Computed values

[GW (G0W0@PBE)] SnSi4C5 [P3m1], at 6 GPa: computed band gap = 1.24 eV